Simulation summary

When Sn_Bi in Y3Au3Bi4 (space group I-43d, cubic) (growth conditions most conducive to defect formation) is calculated with r2SCAN+rVV10 with HSE06 band edges, the E_form (EF at midgap) is 0.31 eV. When a (001) slab of Rh2TiAl (space group I4/mmm, tetragonal) (outermost layer a half layer of TiAl, subsurface 2 Rh) is calculated with DFT-r2SCAN, the tensile surface stress τ averaged over in-plane directions is 0.1 N/m. We ran DFT-r2SCAN on a (0001) slab of Zr3Al3C5 (space group P6_3/mmc, hexagonal) (outermost layer Al, subsurface C) and found that its electron work function is 2.7 eV. We ran r2SCAN with HSE06 band edges on Fe_Sc in ScAlN2 (space group Pmc2_1, orthorhombic) and found that its photoluminescence linewidth at 300 K for recombination of a valence-band hole with the defect in charge state -1 is 0.51 eV.